Calculated properties

crystal & symmetry & functional & result \\
\hline
As1 O4 Ta1 & #52 & r²SCAN & hole effective mass along a 2.0 m_0; hole effective mass along c 4.9 m_0; effective mass of holes in the b direction 13 m_0 \\
RbInOSe & Pmc21 & r2SCAN+rVV10 & hole effective mass along c 0.66 m_0; hole effective mass along a 2.9 m_0; effective mass of holes in the b direction 24 m_0 \\
Ca3CoRhO6 & C2/c & r2SCAN+U & hole effective mass m_h* at 16° to the [10−1] axis 2.9 m_0; hole effective mass m_h* at 2° to the [101] axis 9.1 m_0; effective mass of holes in the b direction 19 m_0 \\
indium chromium telluride (InCr3Te3) & #176 & r²SCAN & ab-plane hole mass 6.5 m_0; hole effective mass along c 1.2 m_0 \\